r2SCAN run on amorphous In-Ga-Zn oxide (In:Ga:Zn = 1:4:1), O atom (bonded to 1 In and 2 Ga at 1.84 to 2.39 Å), defect-free, quenched sample 3 (remark: such values missed their lab check; a learned potential made the glass) finished: quadrupole coupling C_Q of ¹⁷O = -5.20 MHz, field-gradient asymmetry η = 0.89
r2SCAN on HSE06 geometries run on wurtzite aluminium nitride, (Be_Al + V_N) complex, charge -1, spin 1/2, about Cs symmetry, nucleus: Al with 3 N at 1.90 to 1.91 Å, with the most spin (remark: the isotropic part lacks core polarization) finished: isotropic ²⁷Al hyperfine coupling a = 474 MHz, axial ²⁷Al hyperfine coupling b (A∥ = a + 2b) = 25.1 MHz